Calculated properties

| Formula | Space group | Case | Functional | Remark | Result |
|---|---|---|---|---|---|
| Al2 C1 S1 | No. 122 | - | HSE06 hybrid DFT | - | calculated min. direct gap 2.52 eV |
| As3 Ge2 Hg2 P1 | No. 5 | - | r²SCAN+rVV10 | - | magnetic moment per atom 0.0 μB/atom |
| Zr3Ni2Zn9 | Immm | - | r2SCAN meta-GGA | - | E$_{form}$ -0.3 eV per atom |
| Ba2CdSe3 | Pnma | - | HSE06 hybrid DFT | - | calculated min. direct gap 2.54 eV; calculated band gap with SOC 2.42 eV |
| Hf1 O6 V2 | No. 60 | - | HSE06 hybrid DFT | the magnetic order is undecided | largest site-resolved magnetic moment 0.75 Bohr magnetons; spontaneous magnetization 0.26 T; FM stabilisation energy against the most favourable competing order 0.0 meV per magnetic atom |
| Hf1 Mg1 O3 | No. 161 | - | PBE0 | - | calculated energy band gap 7.7 eV |
| Ge2 O7 Sc2 | No. 11 | - | r²SCAN+rVV10 | - | G 63 GPa; Young's modulus of elasticity 161 GPa |
| alpha-P$_{4}$S$_{3}$ | - | - | DD-r²SCANH | - | calculated energy band gap 4.0 eV |
| Ba1 Ge1 O9 Si3 | No. 40 | neutral O vacancy (V$_{O}$) | r2SCAN meta-GGA | - | vacancy-induced change in total magnetic moment 0.00 Bohr magnetons |
| I1 Lu1 O1 | No. 129 | (100) face, atoms: as cut | r²SCAN+rVV10 | - | semilocal ionization energy 5.03 eV; E$_{vac}$ − E$_{CBM}$ (semilocal DFT) 1.39 eV |
| Zr4TaN4 | I4/m | - | r2SCAN meta-GGA | - | E$_{form}$ -1.7 eV per atom |
| Ba2YbTaO6 | Fm-3m | - | r²SCAN+rVV10 | - | mass per unit volume 8.20 g cm⁻³; formation energy with respect to competing phases -101 meV per atom; atomisation energy per atom 6.67 eV per atom |
| Nd1 Pd2 Pt3 | No. 191 | - | r2SCAN meta-GGA | - | mass per unit volume 14.30 g cm⁻³; formation energy with respect to competing phases -8 meV per atom; density of states at the Fermi energy 0.74 per eV per atom |
| ilmenite-type TiSnO3 | R-3 | - | r2SCAN meta-GGA | - | magnetic moment per atom 0.0 μB/atom |
| fct CoPt | - | interstitial C atom (C$_{i}$) | r2SCAN meta-GGA | - | binding energy of a single interstitial C atom -1.64 eV; ΔV on adding one C atom 6.1 Å^3; Δμ$_{tot}$ of the cell upon incorporation of a single C atom -1.04 Bohr magnetons |
| WAlB MAB phase | - | - | r2SCAN meta-GGA | - | G 160 GPa; Young's modulus of elasticity 395 GPa |
| Ge2 W1 | No. 62 | (102) face | RPBE | - | RPBE adsorption energy of CO -1.21 eV |
| Ba3V2O8 | R-3m | - | DD-r²SCANH with spin-orbit coupling | - | DD-r²SCANH E$_{g}$(min. direct) − E$_{g}$(fundamental) 0.18 eV |
| B1 N1 Zr2 | No. 63 | - | r2SCAN meta-GGA | - | G 130 GPa; Young's modulus of elasticity 324 GPa |
| Sb4 Se1 Te2 | No. 166 | - | r²SCAN+rVV10 | - | E$_{form}$ -0.1 eV per atom |
| Al1 Si1 Ti6 | No. 187 | - | r2SCAN meta-GGA | - | bulk modulus B 130 GPa |
| Al4 Cd1 S1 Sb4 | No. 160 | - | r2SCAN meta-GGA | - | E$_{form}$ -0.4 eV per atom |
| SrPdGa3 | Cmcm | - | r2SCAN meta-GGA | - | E$_{form}$ -0.7 eV per atom |
| CaGeF6 | R-3 | - | r2SCAN meta-GGA | - | volume per atom 14 Å^3/atom |